Calculated properties

Calculations on MnKClF₂ [P4/mmm, no. 123] with r2SCAN+U yield a m*_DOS (electrons) of 0.49 m₀, an effective density of states in the conduction band at 300 K of 8.5e+18 cm^-3, an energy distance to the next-lowest conduction band with the same spin orientation of 0.89 eV, a valence-band hole effective mass of 6.3 m₀, a DOS effective mass m*_DOS (holes) of 15 m₀ and a 300 K effective density of valence-band states NV of 1.5e+21 cm^-3.
Calculations on Al₂ZnS₄ [Fd-3m, no. 227] with DFT-r2SCAN yield a m*_DOS (electrons) of 0.90 m₀, an effective density of states in the conduction band at 300 K of 2.2e+19 cm^-3, a spacing of the two lowest CBs of 0.00 eV, a valence-band hole effective mass of 0.74 m₀, a DOS effective mass m*_DOS (holes) of 5.7 m₀ and a 300 K effective density of valence-band states NV of 3.4e+20 cm^-3.
Calculations on P₂Te₂S₉ [Cc, no. 9] with r2SCAN+rVV10 yield a m*_DOS (electrons) of 3.4 m₀, an effective density of states in the conduction band at 300 K of 1.5e+20 cm^-3, a spacing of the two lowest CBs of 0.03 eV, a valence-band hole effective mass of 2.6 m₀, a DOS effective mass m*_DOS (holes) of 4.7 m₀ and a 300 K effective density of valence-band states NV of 2.6e+20 cm^-3.
With r2SCAN+rVV10, we obtain for TmPm₂Tl₃Se₆ [C2/m, no. 12] a m*_DOS (electrons) of 2.8 m₀, an effective density of states in the conduction band at 300 K of 1.2e+20 cm^-3, a spacing of the two lowest CBs of 0.18 eV, a valence-band hole effective mass of 0.28 m₀, a DOS effective mass m*_DOS (holes) of 0.30 m₀ and a 300 K effective density of valence-band states NV of 4.1e+18 cm^-3.
With DFT-r2SCAN, we obtain for GaLuF₆ [Fm-3m, no. 225] a m*_DOS (electrons) of 0.56 m₀, an effective density of states in the conduction band at 300 K of 1.1e+19 cm^-3, a spacing of the two lowest CBs of 2.50 eV, a valence-band hole effective mass of 7.9 m₀, a DOS effective mass m*_DOS (holes) of 32 m₀ and a 300 K effective density of valence-band states NV of 4.6e+21 cm^-3.
Calculations on RuS₃O₉ [Cc, no. 9] with DFT-r2SCAN yield a m*_DOS (electrons) of 7.5 m₀, an effective density of states in the conduction band at 300 K of 5.2e+20 cm^-3, a spacing of the two lowest CBs of 0.32 eV, a valence-band hole effective mass of 17 m₀, a DOS effective mass m*_DOS (holes) of 18 m₀ and a 300 K effective density of valence-band states NV of 1.9e+21 cm^-3.
With DFT-r2SCAN, we obtain for WYN₃ [Cmcm, no. 63] a m*_DOS (electrons) of 2.1 m₀, an effective density of states in the conduction band at 300 K of 7.6e+19 cm^-3, a spacing of the two lowest CBs of 0.95 eV, a valence-band hole effective mass of 1.1 m₀, a DOS effective mass m*_DOS (holes) of 2.2 m₀ and a 300 K effective density of valence-band states NV of 8.1e+19 cm^-3.
Calculations on TlSr2YBr8 [P2/m] with r2SCAN+rVV10 yield a m*_DOS (electrons) of 13 m₀, an effective density of states in the conduction band at 300 K of 1.2e+21 cm^-3, a spacing of the two lowest CBs of 0.00 eV, a valence-band hole effective mass of 0.99 m₀, a DOS effective mass m*_DOS (holes) of 1.4 m₀ and a 300 K effective density of valence-band states NV of 4e+19 cm^-3.
Calculations on NiFr₂P₂ [Cmcm, no. 63] with r2SCAN+rVV10 yield a m*_DOS (electrons) of 1.6 m₀, an effective density of states in the conduction band at 300 K of 5.2e+19 cm^-3, a spacing of the two lowest CBs of 0.39 eV, a valence-band hole effective mass of 2.6 m₀, a DOS effective mass m*_DOS (holes) of 5.6 m₀ and a 300 K effective density of valence-band states NV of 3.3e+20 cm^-3.
Calculations on ordered MgTe₀.₇₅Se₀.₂₅ [P-4m2, no. 115] with r2SCAN+rVV10 yield a m*_DOS (electrons) of 0.25 m₀, an effective density of states in the conduction band at 300 K of 3.2e+18 cm^-3, a spacing of the two lowest CBs of 0.57 eV, a valence-band hole effective mass of 1.0 m₀, a DOS effective mass m*_DOS (holes) of 3.0 m₀ and a 300 K effective density of valence-band states NV of 1.3e+20 cm^-3.
Calculations on BaCuSe₂O₆ [Pmn2₁, no. 31] with DFT-r2SCAN yield a m*_DOS (electrons) of 3.7 m₀, an effective density of states in the conduction band at 300 K of 1.8e+20 cm^-3, an energy distance to the next-lowest conduction band with the same spin orientation of 0.05 eV, an energy separation to the opposite-spin conduction band minimum of 2.46 eV, a valence-band hole effective mass of 3.0 m₀ and a DOS effective mass m*_DOS (holes) of 4.6 m₀.
With r2SCAN+U, we obtain for MgV₃S₆O₂₄ [P1, no. 1] a m*_DOS (electrons) of 10 m₀, an effective density of states in the conduction band at 300 K of 7.9e+20 cm^-3, an energy distance to the next-lowest conduction band with the same spin orientation of 0.10 eV, an energy separation to the opposite-spin conduction band minimum of 1.05 eV, a valence-band hole effective mass of 28 m₀ and a DOS effective mass m*_DOS (holes) of 10 m₀.
With DFT-r2SCAN, we obtain for Mg₂PH [R-3m, no. 166] a m*_DOS (electrons) of 0.96 m₀, an effective density of states in the conduction band at 300 K of 2.4e+19 cm^-3, a spacing of the two lowest CBs of 0.90 eV, a valence-band hole effective mass of 0.83 m₀, a DOS effective mass m*_DOS (holes) of 3.8 m₀ and a 300 K effective density of valence-band states NV of 1.8e+20 cm^-3.
Calculations on FeNiAg₂F₇ [Imma, no. 74] with r2SCAN+U yield a m*_DOS (electrons) of 8.9 m₀, an effective density of states in the conduction band at 300 K of 6.7e+20 cm^-3, an energy distance to the next-lowest conduction band with the same spin orientation of 0.02 eV, an energy separation to the opposite-spin conduction band minimum of 0.91 eV, a valence-band hole effective mass of 8.7 m₀ and a DOS effective mass m*_DOS (holes) of 6.8 m₀.
With r2SCAN+rVV10, we obtain for AmIBr [Pnma] a m*_DOS (electrons) of 0.31 m₀, an effective density of states in the conduction band at 300 K of 4.2e+18 cm^-3, an energy distance to the next-lowest conduction band with the same spin orientation of 0.56 eV, an energy separation to the opposite-spin conduction band minimum of 0.49 eV, a valence-band hole effective mass of 30 m₀ and a DOS effective mass m*_DOS (holes) of 14 m₀.
With DFT-r2SCAN, we obtain for Np₂NCl₃ [C2/m, no. 12] a m*_DOS (electrons) of 3.3 m₀, an effective density of states in the conduction band at 300 K of 1.5e+20 cm^-3, an energy distance to the next-lowest conduction band with the same spin orientation of 0.30 eV, a DOS effective mass m*_DOS (holes) of 16 m₀, a 300 K effective density of valence-band states NV of 1.5e+21 cm^-3 and a splitting between the top valence band and the next same-spin band of 0.20 eV.